DFT results

At the DFT-LDA level, Zr2BS MAX phase shows a formation enthalpy of -1.35 eV atom⁻¹.
According to HSE06 hybrid DFT, SrInGa (P3m1) (remark: doubtful: it relaxed to a cell whose proportions differ from the given one's by over 8%) has a formation enthalpy of -0.46 eV atom⁻¹.
According to r2SCAN meta-GGA, Zr2NiSi2 (P4/mbm) has a formation enthalpy of -0.84 eV atom⁻¹.
At the DFT-LDA level, ScBiO3 (C2/m) shows a formation enthalpy of -2.55 eV atom⁻¹.